Compound & Method & Remark & Standard deviation of the lowest single-hop O₂ migration barrier over void-adjacent sites in charge state 0 [eV] \\
\hline
molecular O₂ trapped interstitially in an amorphous In/Ga/Zn oxide, In:Ga:Zn = 3:2:1 & HISS & a learned potential made the glass; not checked against measurements; it may sooner change its charge at most sites; a lower hop is often missed; one hop doesn't show how mobile it is; the sites that gave a value needn't be typical & 0.45 \\